Calculated properties

Within DFT-r2SCAN, SrCuW₂O₈ (space group P1̄) is found to have a hole mass 21° off the (010) normal of 0.93 m₀ and an effective hole mass along a direction 5° from the a axis of 3.9 m₀.